At the r2SCAN meta-GGA level, monoclinic Na₅CoO₄ (space group C2, no. 5) shows a net moment of 0.00 μB/atom. At the r2SCAN meta-GGA level, beta-FeP₄ (space group C2/c, no. 15) shows a net moment of 0.00 μB/atom. According to r2SCAN+D4, monoclinic Lu₃TeS₂Br₃ (space group P2₁/m, no. 11) has a net moment of 0.00 μB/atom. According to r2SCAN meta-GGA, orthorhombic ReNiB (space group Pnma, no. 62) has a net moment of 0.00 μB/atom. At the r2SCAN+D3 level, orthorhombic Rb₃(BF₄)(BH₄)₂ (space group Imm2, no. 44) shows a net moment of 0.00 μB/atom. At the r2SCAN meta-GGA level, trigonal Ca₇Zr₃Sb₂O₁₈ (space group P3, no. 143) shows a net moment of 0.00 μB/atom. According to r2SCAN meta-GGA, RbCuH2 (space group C2/c) has a net moment of 0.00 μB/atom. According to r2SCAN+rVV10, tetragonal SrCaBrClF₂ (space group P4mm, no. 99) has a net moment of 0.00 μB/atom. According to r2SCAN meta-GGA, monoclinic Cs₂MnI₄ (space group P2₁/m, no. 11) has a net moment of 0.00 μB/atom. According to r2SCAN+rVV10, tetragonal CsTl₄I₅ (space group P4/mmm, no. 123) has a net moment of 0.00 μB/atom. According to r2SCAN meta-GGA, orthorhombic KIrO₃ (space group Cmcm, no. 63) has a net moment of 0.00 μB/atom. According to r2SCAN+rVV10, triclinic Si₂O₃(OH)₂·3H₂O (space group P1, no. 1) has a net moment of 0.00 μB/atom. According to r2SCAN+rVV10, rhombohedral GdBrF (space group R3m, no. 160) has a net moment of 2.67 μB/atom. At the r2SCAN+rVV10 level, NaBeF3 (space group Pbcm) shows a net moment of 0.00 μB/atom. At the r2SCAN+rVV10 level, tetragonal K₂BaSnTe₄ (space group I-42m, no. 121) shows a net moment of 0.00 μB/atom. At the DFT (PBE) level, monoclinic FeWO₄ (space group P2/c, no. 13) shows a net moment of 0.67 μB/atom. At the r2SCAN meta-GGA level, Nb2N3 (space group Pnma) shows a net moment of 0.00 μB/atom. According to r2SCAN meta-GGA, orthorhombic SrPtSn (space group Pnma, no. 62) has a net moment of 0.00 μB/atom. At the HSEsol level, TlBiTe2 (space group R-3m) shows a net moment of 0.00 μB/atom. At the r2SCAN meta-GGA level, ThFe3Ni2 (space group P6/mmm) shows a net moment of 1.35 μB/atom. According to r2SCAN meta-GGA, RhCuZn2 (space group Fm-3m) has a net moment of 0.00 μB/atom. At the r2SCAN meta-GGA level, tetragonal Rh₂Be₃ (space group I4/mmm, no. 139) shows a net moment of 0.00 μB/atom. At the r2SCAN+rVV10 level, rhombohedral PdRuF₆ (space group R-3, no. 148) shows a net moment of 0.00 μB/atom. According to r2SCAN meta-GGA, trigonal Ti₄WSi₃ (space group P-31m, no. 162) has a net moment of 0.00 μB/atom. According to DFT (PBE), Li2GaAlS4 (space group I-4) has a net moment of 0.00 μB/atom. According to DFT (PBE), ζ-Nb₄C₃ has a net moment of 0.00 μB/atom. At the r2SCAN meta-GGA level, BaRuAsF (space group P4/nmm) shows a net moment of 0.00 μB/atom. According to r2SCAN meta-GGA, rhombohedral Sr₂CaMoO₆ (space group R3, no. 146) has a net moment of 0.00 μB/atom. At the DFT (PBE) level, orthorhombic ordered K₀.₅Na₀.₅FeO₂ (space group C222₁, no. 20) shows a net moment of 0.00 μB/atom. At the r2SCAN meta-GGA level, hexagonal Be₃Al₂Si₆O₁₈ (space group P6/mcc, no. 192) shows a net moment of 0.00 μB/atom. At the HSE06 hybrid DFT level, tetragonal SrReO₃N (space group P4₁, no. 76) shows a net moment of 0.00 μB/atom. According to HSE06 hybrid DFT, tetragonal LaBN₂ (space group I4/mcm, no. 140) has a net moment of 0.00 μB/atom.